{"formula": "FeCu₂Al₄", "sg": "I4/mmm", "xc": "r²SCAN", "cell parameter a [angstrom]": 4.053, "lattice parameter c [angstrom]": 11.69}
{"formula": "K₂Mn₃S₄", "sg": "P2/c", "case": "Hᵢ⁰, 36 atoms/cell", "xc": "r2SCAN+rVV10", "remark": "not the ground state", "net spin magnetization integrated over the cell [μ_B]": 59, "largest single-site spin moment (m_max) [μ_B]": 4.379}
{"formula": "TiMn₂O₆", "sg": "P3̄1m", "case": "(101̄0) face, film 12.4 angstroms in thickness", "xc": "r²SCAN", "remark": "not the ground state", "average distance from each atom to its closest neighbor [angstrom]": 1.836, "slab thickness between the outermost nuclei [angstrom]": 11.19, "minimum interatomic distance [angstrom]": 1.752}
{"formula": "Ge₂Si₃", "sg": "C2/c", "case": "(100) face, H-passivated thin film, t = 8.7 Å", "xc": "HSE", "calculated minimum direct band gap [eV]": 2.519, "surface energy γ relative to the bulk crystal and gas-phase H₂ [J/m2]": 0.331}